Ag, (001)-oriented film, ~10 Å thick by DFT-PBEsol => near-Fermi-level density of states (DOS, window half-width ≈ 0.2 eV) 0.256 states/eV per atom
B2 IrAl by PW91 (remark: doubtful) => near-Fermi-level density of states (DOS, window half-width ≈ 0.2 eV) 0.267 states/eV per atom